DFT results

Calculations on monoclinic YFeOSe2 in C2/m with HSE06 (remark: doubtful: the cell isn't fully relaxed) yield a formation energy from the elements of -1.8 eV atom⁻¹.

Calculations on rhombohedral BeCd2Zn2Te5 (beryllium cadmium zinc telluride) in R3m with r²SCAN yield an electron band mass of 0.12 m_0.

Calculations on Pd6CuNiZn4 in I4/mmm with SevenNet-l3i5 (machine-learned potential) yield a formation energy from the elements of -0.4 eV atom⁻¹.

Calculations on ZnSnF6 in Fm-3m with r²SCAN yield a softest optical mode frequency at q = 0 (negative if unstable) of -58.34 cm⁻¹, an ε∞ (isotropic average) of 2.069, a direction-averaged n(0) of 1.438 and an optical birefringence (extraordinary minus ordinary) of 0.000.

Calculations on tetragonal BaSr2SnC (barium strontium tin carbide) in P4/mmm with LAK yield a V/N of 33 Å3/atom.

With GGA-PBEsol, we obtain for tetragonal Cd2Zn3Te5 (cadmium zinc telluride) in I-4m2 a second-order elastic constant C13 of 38.30 GPa, a second-order elastic constant C33 of 63.24 GPa, a second-order elastic constant C44 of 25.50 GPa, a ν_VRH of 0.319, a speed of sound (longitudinal, polycrystalline) of 3.519 km/s and a shear sound speed (polycrystalline) of 1.815 km/s.

Calculations on trigonal Ga2BP3 in P3m1 with PET-OMat-S (machine-learned potential) yield a second-order elastic constant C44 of 54.40 GPa, a ν_VRH of 0.239, a HV (empirical estimate) of 8.988 GPa, a speed of sound (longitudinal, polycrystalline) of 6.746 km/s, a shear sound speed (polycrystalline) of 3.952 km/s and a Debye temperature ΘD from the average sound velocity of 501.0 K.

With GGA-PBEsol, we obtain for MgYAu2 in P4/mmm a V/N of 20 Å3/atom.